Formula  Symmetry  Case  Functional  Result  experiment
trigonal Al₂As₄BIn  #156  -  r2SCAN  lowest ω_opt(Γ) (< 0 if imaginary) 45.08 1/cm  -
scheelite O₄SrW  -  -1.6% uniaxial strain along [110]  r2SCAN  lowest ω_opt(Γ) (< 0 if imaginary) 72.90 1/cm; average ε∞ 3.357; mean long-wavelength refractive index 1.832  unstrained O4SrW (scheelite, I41/a): refractive index = 1.8678 (single crystal, at 808 nm, along c, minimum deviation prism)
zinc-blende ZnS  F-43m  +2% uniaxial strain along [001]  PBEsol  lowest ω_opt(Γ) (< 0 if imaginary) 276.7 1/cm; average ε∞ 6.072; mean long-wavelength refractive index 2.464; extraordinary minus ordinary refractive index 0.022  unstrained ZnS (sphalerite, F-43m): refractive index = 2.368 (visible); unstrained ZnS (wurtzite, P63mc): size of the birefringence = 0.02; unstrained ZnS (zincblende, F-43m): electronic permittivity = 5.14
rhombohedral cadmium mercury sulfide CdHgS₂  #160  at 1.5 GPa  HSE06  lowest ω_opt(Γ) (< 0 if imaginary) 23.49 1/cm  -
inverse spinel Cd₂O₄Sn  #74  -  PBEsol  lowest ω_opt(Γ) (< 0 if imaginary) 57.97 1/cm; κl,avg (300 K) 8.240 W/m·K; average lattice thermal conductivity of the isotopically pure crystal at room temperature 8.361 W/m·K  -
HfZrCo2Zn  Imm2  +1.5% uniaxial strain along [010]  MACE-MPA-0 (machine-learned potential)  lowest ω_opt(Γ) (< 0 if imaginary) 104.7 1/cm  -
rhombohedral Ga₃InP₃Sb  #160  -  SevenNet-0 (machine-learned potential)  lowest ω_opt(Γ) (< 0 if imaginary) 37.13 1/cm  -
MnAlGe  I4mm  on the lattice of MnAlSi  HSE06  lowest ω_opt(Γ) (< 0 if imaginary) 259.1 1/cm  -